DFT results

Compound, Symmetry, Method, Result
Y2ScCuAl3Ge2, Amm2, DFT-r2SCAN, real permittivity ε′ at 633 nm 1.5; absorptive part ε_2 of the complex permittivity for 633 nm light 26
Ti8Au2C3N3, P-3m1, DFT-r2SCAN, 3d-projected local density of states at the Fermi level per eV per titanium atom 0.35; 5d-projected local density of states at the Fermi level per eV per gold atom 0.044; 2p-projected local density of states at the Fermi level per eV per carbon atom 0.041; 2p-projected local density of states at the Fermi level per eV per nitrogen atom 0.045
C5H9NO3, P21/c, r2SCAN+rVV10, nearest-neighbour bond length d(H–O) 0.99 Å; nearest-neighbour bond length d(H–N) 1.02 Å; nearest-neighbour bond length d(C–H) 1.09 Å; nearest-neighbour bond length d(C–O) 1.23 Å; nearest-neighbour bond length d(C–N) 1.34 Å
TaSe2 (tantalum diselenide), Pm, r2SCAN+rVV10, net magnetization 0.00 μB per atom
Ba5Pt2Zn5 intermetallic, C2/m, DFT-r2SCAN, 400–700 nm absorption cross section per volume of a sphere in water in the small-particle limit 31 μm²/μm³; 700–1350 nm absorption cross section per volume of a sphere in water in the small-particle limit 7.6 μm²/μm³
La3SbSe2, Immm, r2SCAN+rVV10, 5d-projected local density of states at the Fermi level per eV per lanthanum atom 0.70; 4f-projected local density of states at the Fermi level per eV per lanthanum atom 0.16; 5s-projected local density of states at the Fermi level per eV per antimony atom 0.003; 5p-projected local density of states at the Fermi level per eV per antimony atom 0.10; 4p-projected local density of states at the Fermi level per eV per selenium atom 0.054
Y3Mg3Cu2Au intermetallic, P-62m, DFT-r2SCAN, DOS(E_F) (with SOC) 0.81 per eV per atom
SrVHTeO6, P21/c, DFT-r2SCAN, r²SCAN energy gap without spin-orbit interaction 3.66 eV
AgTeO4, P-1, DFT-r2SCAN, volume 13.2 Å3/atom
lanthanum indium germanide La6InGe2, Immm, DFT-r2SCAN, net magnetization 0.10 μB per atom
SrCaGe, Pnma, DFT-r2SCAN, mean atoms-in-molecules (AIM) basin volume for Sr 23.1 Å^3; mean atoms-in-molecules (AIM) basin volume for Ca 16.4 Å^3; mean atoms-in-molecules (AIM) basin volume for Ge 52.1 Å^3
TlLaP2S6, P21/c, r2SCAN+rVV10, occupation n_3p per P atom 2.9; occupation n_3p per S atom 4.5; occupied S 3p band center relative to the valence band maximum -2.32 eV